Calculated properties

Mg2Cd3SSe4 in R3m | r2SCAN | CBM effective mass 0.15 m₀
RhPdZnGa in P4mm | WC | mean density of states in a window of roughly ±0.2 eV centred on EF 0.341 states/eV per atom | average Fermi velocity 5.664 10⁵ m/s
ordered Al0.5In0.5Sc in Cmcm | HSEsol | calculated bandgap 0.00 eV
B2NP in R3m, (0001) plane strained biaxially by +1.5% | HSE06 | calculated lowest direct band-gap energy E_dir 2.266 eV | strain energy 6.604 meV atom⁻¹ | average in-plane stress (tensile positive) 7.928 GPa
AgCu2AsS4 in I-42m | TASK | harmonic mean of the directional hole effective masses 0.327 m₀
NaLiAl2O4 in R-3m, 1 + 1 superlattice | HSE06 | calculated bandgap 7.44 eV
ScHf4Ti in Amm2, (100) plane strained biaxially by +2.4% | TM | mean density of states in a window of roughly ±0.2 eV centred on EF 0.739 states/eV per atom | strain energy 14.48 meV atom⁻¹ | average in-plane stress (tensile positive) 4.641 GPa
TiTaCuC in R3m, cell parameters taken from TiTaAuC | LDA | calculated bandgap 0.00 eV
Mg2Sn2P3As in C2 | PET-MAD-S 1.6 (machine-learned potential) | Hill-averaged shear modulus GH 24.60 GPa | E_VRH 64.46 GPa | Hill-averaged Poisson ratio 0.310 | longitudinal wave speed cL in a polycrystal 4.949 km s⁻¹ | S-wave velocity of the polycrystalline material 2.597 km s⁻¹ | Debye temperature (elastic) 292.5 K
Ti2FeH2 in I4/mmm | SevenNet-l3i5 (machine-learned potential) | volume per atom 10.1 Å³ per atom
RbMgP3O6 in R3 | r2SCAN | calculated density 2.778 g/cc | average nearest-neighbor distance 1.729 angstrom | cell parameter a 9.146 angstrom | c lattice constant 7.393 angstrom | avg. NN distance at the P site (2 neighbors) 1.588 angstrom
ordered MgSe0.75Te0.25 in Cm, +1% [010] uniaxial strain | PBEsol | strain energy 0.311 meV atom⁻¹ | longitudinal stress in uniaxial tension (+) or compression (−) 0.370 GPa
Ga3AlP2Sb2 in P3m1 | r2SCAN | volume per atom 24.4 Å³ per atom
BaIn5 in P6/mmm | HSE06 | formation energy from the elements -0.31 eV per atom
Cd5SSeTe3 in R3m | HSE06 | cell parameter a 4.484 angstrom | c lattice constant 55.05 angstrom | calculated density 5.486 g/cc | average nearest-neighbor distance 2.698 angstrom | minimum first-shell distance around Se 2.656 angstrom | longest Se–neighbour distance in the first coordination sphere 2.710 angstrom
BSeCl in Amm2, +2% [010] uniaxial strain | rVV10 | volume per atom 24.5 Å³ per atom
BeMn3Te4 in P3m1 | SevenNet-0 (machine-learned potential) (remark: not the ground state; without LO-TO splitting) | highest-frequency Γ mode without LO–TO splitting 418 cm-1
K3Na3O2S in Cm | MACE-MPA-0 (machine-learned potential) | volume per atom 25.0 Å³ per atom
ordered NbTe1.25S0.75 in Cm | r²SCAN+D3(BJ) | average distance between Te and its 3 nearest neighbours 2.802 angstrom | average distance between S and its 3 nearest neighbours 2.468 angstrom
Y2Co3Al in R-3m | PET-OMat-S (machine-learned potential) | volume per atom 16.0 Å³ per atom
Y2LuAlO in P4/mmm, at 15 GPa | r2SCAN | calculated bandgap 0.00 eV
Al4SbN3 in Cm | r2SCAN | average distance between N and its 4 nearest neighbours 1.982 angstrom | average distance between Sb and its 4 nearest neighbours 2.760 angstrom
TaPd2P2 in P-3m1 | r2SCAN | mean density of states in a window of roughly ±0.2 eV centred on EF 0.448 states/eV per atom | ħω_p (directional average) 5.133 eV | in-plane Drude plasma frequency 4.950 eV | ħω_p,c 5.480 eV | orientation-averaged ρλ product 11.66 10⁻¹⁶ Ω m² | ρλ figure of merit for basal-plane transport 12.26 10⁻¹⁶ Ω m²
ordered Mg0.5Hg0.5Te in Pmn2_1 | AM05 | lowest zone-center optical phonon frequency (negative if imaginary) 23.92 cm-1